Computed values

Formula	Symmetry	System	Functional	Result
AlMo3W2N6	P3m1	neutral tungsten vacancy (VW) (site 2 of 2), 48 atoms per supercell, pure elements as reference	r2SCAN+SOC	E_f 1.31 eV
ZnSr2Sb2	Cmc2_1	aluminum-on-zinc substitution (AlZn), sublattice concentration 1/6	optB88-vdW	calculated largest gap near EF 0.409 eV; calculated ε(lowest unoccupied) − ε(highest occupied) 0.000 eV
IrLaSiN	P4/nmm	lead-on-iridium substitution (PbIr), sublattice concentration 1/8	HLE17	average DOS within approximately ±0.4 eV of the Fermi level 0.793 states/eV per atom
D022 Al3Nb	-	cobalt-on-niobium substitution (CoNb), sublattice concentration 1/9	r2SCAN	length of lattice vector a 3.826 angstrom; lattice constant c 8.480 angstrom; average distance from the dopant site to its 12 nearest neighbors 2.760 angstrom; relative change in volume per atom -1.271 %
BeCs2O2	C2/m	neutral oxygen vacancy (VO) (next to 2 Be), simulation box of 30 atoms	DD-r2SCANH	calculated largest gap near EF 2.792 eV; calculated ε(lowest unoccupied) − ε(highest occupied) 2.656 eV
PBr5	Pbcm	neutral oxygen interstitial (O_i), simulation box of 48 atoms	optB86b-vdW	calculated largest gap near EF 1.233 eV; calculated ε(lowest unoccupied) − ε(highest occupied) 1.233 eV
La3Ba5S8	R-3m	selenium-on-sulfur substitution (SeS) (next to 4 Ba and 2 La), sublattice concentration 1/16	BLYP	average DOS within approximately ±0.4 eV of the Fermi level 0.369 states/eV per atom
PtTiSnSe6	P312	-	rev-vdW-DF2	atomic volume 23.8 A^3/atom